DFT results

RhNiCu (space group P3m1) | PET-OMat-S (machine-learned potential) | single-crystal elastic constant C44 70.70 GPa | frequency of the highest optical mode at Γ in the computed cell 253.4 1/cm | Poisson's ratio (Voigt–Reuss–Hill average) 0.302 | longitudinal acoustic velocity (polycrystalline average) 5.416 km s⁻¹ | transverse wave speed c<sub>T</sub> in a polycrystalline solid 2.886 km s⁻¹ | elastic Debye temperature θ<sub>D</sub> 413.9 K
Y<sub>2</sub>Fe<sub>2</sub>CuNi<sub>6</sub>Pt (space group P-6m2), 1/1 superlattice | MACE-MPA-0 (machine-learned potential) | single-crystal elastic constant C44 62.27 GPa | Poisson's ratio (Voigt–Reuss–Hill average) 0.313 | longitudinal acoustic velocity (polycrystalline average) 5.298 km s⁻¹ | transverse wave speed c<sub>T</sub> in a polycrystalline solid 2.761 km s⁻¹ | elastic Debye temperature θ<sub>D</sub> 376.7 K
Yb<sub>2</sub>RbTlS<sub>2</sub>Se<sub>2</sub> (space group R3m), 1/1 superlattice | MACE-MPA-0 (machine-learned potential) | single-crystal elastic constant C44 7.96 GPa
FeCoPt (space group I4mm) | MACE-MPA-0 (machine-learned potential) | single-crystal elastic constant C44 105.9 GPa | frequency of the highest optical mode at Γ in the computed cell 210.0 1/cm
CoNiPtCu<sub>3</sub> (space group P3m1), 1/1 superlattice | MACE-MPA-0 (machine-learned potential) | single-crystal elastic constant C44 50.98 GPa | frequency of the highest optical mode at Γ in the computed cell 251.3 1/cm | Poisson's ratio (Voigt–Reuss–Hill average) 0.330 | longitudinal acoustic velocity (polycrystalline average) 4.749 km s⁻¹ | transverse wave speed c<sub>T</sub> in a polycrystalline solid 2.392 km s⁻¹ | elastic Debye temperature θ<sub>D</sub> 344.1 K
ZnHg<sub>2</sub>STe<sub>2</sub> (space group P3m1) | PET-MAD-S 1.6 (machine-learned potential) | single-crystal elastic constant C44 14.87 GPa | frequency of the highest optical mode at Γ in the computed cell 260.0 1/cm
LaThAg<sub>4</sub> (space group P6/mmm), 2/2 superlattice | PET-OMat-S (machine-learned potential) | single-crystal elastic constant C44 21.40 GPa | Poisson's ratio (Voigt–Reuss–Hill average) 0.338 | longitudinal acoustic velocity (polycrystalline average) 3.210 km s⁻¹ | transverse wave speed c<sub>T</sub> in a polycrystalline solid 1.587 km s⁻¹ | elastic Debye temperature θ<sub>D</sub> 183.7 K
GaAlCO (space group P3m1) | MACE-MPA-0 (machine-learned potential) | single-crystal elastic constant C44 52.42 GPa
Ta3Ti3BSi2 (space group P-62m), 1 + 1 superlattice | PET-OMAD-S (machine-learned potential) | single-crystal elastic constant C44 98.45 GPa | frequency of the highest optical mode at Γ in the computed cell 658.9 1/cm | Poisson's ratio (Voigt–Reuss–Hill average) 0.266 | longitudinal acoustic velocity (polycrystalline average) 5.630 km s⁻¹ | transverse wave speed c<sub>T</sub> in a polycrystalline solid 3.177 km s⁻¹ | elastic Debye temperature θ<sub>D</sub> 428.5 K
MgPtHgSi (space group P6<sub>3</sub>mc) | PET-OMAD-S (machine-learned potential) | single-crystal elastic constant C44 38.48 GPa
Pb<sub>3</sub>CdSe<sub>2</sub>S<sub>2</sub> (space group R-3m), 4/4 superlattice | PET-OMat-S (machine-learned potential) | single-crystal elastic constant C44 23.34 GPa | Poisson's ratio (Voigt–Reuss–Hill average) 0.354 | longitudinal acoustic velocity (polycrystalline average) 3.173 km s⁻¹ | transverse wave speed c<sub>T</sub> in a polycrystalline solid 1.510 km s⁻¹ | elastic Debye temperature θ<sub>D</sub> 168.9 K